- Li6Mg3CrGe2O12 (Pm): r2SCAN+U calculated VBM–CBM gap 2.4 eV
- tetragonal InNi2O7Y (P4122): r2SCAN+U calculated VBM–CBM gap 1.1 eV
- tetragonal Ge2Re4Si5 (P-4c2): HSE calculated VBM–CBM gap 1.2 eV
- monoclinic Cu2HgSSe3Si (Cm): HSE calculated VBM–CBM gap 1.1 eV
- orthorhombic PrRbS3Zn (Cmcm): HSE (remark: 4f levels left out) calculated VBM–CBM gap 3.4 eV
- monoclinic Cs4O4Sn (C2/c), start: r²SCAN: GW (G0W0@r2SCAN) calculated VBM–CBM gap 4.7 eV
- rhombohedral AcB6O18Ra6Tm (R-3): r²SCAN (remark: 4f levels left out) calculated VBM–CBM gap 4.7 eV
- orthorhombic ruthenium diarsenide (Cmce): rev-vdW-DF2 calculated VBM–CBM gap 0.0 eV [experiment: RuAs2 (Pnnm): optical gap 0.8 eV (300 K, direct, approximate)]